Simulation summary

tetragonal LiBrF [I4/mmm] by DFT (PBEsol) => lowest optical phonon at the zone centre (negative if imaginary) -226.6 cm⁻¹
tetragonal VSnGe2 [P-4m2] by PET-OMat-S (machine-learned potential) => lowest optical phonon at the zone centre (negative if imaginary) -31.65 cm⁻¹
trigonal TaWTe4 [P-3m1] by rVV10 => lowest optical phonon at the zone centre (negative if imaginary) 13.07 cm⁻¹
α-Ti [P6_3/mmc], ε_biax = -1.6% in the (0001) plane by DFT (PBE) => lowest optical phonon at the zone centre (negative if imaginary) 127.7 cm⁻¹
orthorhombic NbBiBa2O6 [Pmm2] by SevenNet-l3i5 (machine-learned potential) => lowest optical phonon at the zone centre (negative if imaginary) -150.8 cm⁻¹
trigonal Lu2O2S [P-3m1] by DFT (PBE) => lowest optical phonon at the zone centre (negative if imaginary) 101.7 cm⁻¹, mean electronic relative permittivity 5.048, long-wavelength refractive index (mean over directions) 2.247, birefringence (extraordinary less ordinary index) -0.016
orthorhombic TiSiO4 [Cmmm] by DFT (PBE) (remark: doubtful) => lowest optical phonon at the zone centre (negative if imaginary) 25.77 cm⁻¹, mean electronic relative permittivity 5.748
trigonal MgBrI [P3m1], +1.6% [11-20] uniaxial strain, lateral dimensions fixed by PET-MAD-S 1.6+D3(BJ) (machine-learned potential) => lowest optical phonon at the zone centre (negative if imaginary) 79.11 cm⁻¹
tetragonal ordered Sc0.6In0.4N [I4/mmm] by PET-OMAD-S (machine-learned potential) => lowest optical phonon at the zone centre (negative if imaginary) 94.81 cm⁻¹
trigonal In3P2Sb [P3m1] by DFT (PBEsol) => lowest optical phonon at the zone centre (negative if imaginary) 31.39 cm⁻¹
L12 Al3Sc, ε_biax = +1.5% in the (001) plane by r2SCAN meta-GGA => lowest optical phonon at the zone centre (negative if imaginary) 227.8 cm⁻¹
cubic WS3 [Pm-3m], under biaxial strain of +2.4% in the (111) plane, other dimensions fixed by PET-OMAD-S (machine-learned potential) => lowest optical phonon at the zone centre (negative if imaginary) -60.17 cm⁻¹